## Cs3RbAuBr3 [Amm2]
DFT (r2SCAN) results
volume: 47 Å³ per atom

## magnesium hexafluorostannate [R3̄, no. 148]
r2SCAN-L results
calculated bandgap: 5.6 eV